Calculations on a sheet of TaMo3S4Se4 (Pm) (1 layer) with r2SCAN+D3(BJ) yield a formation energy of -0.86 eV/atom.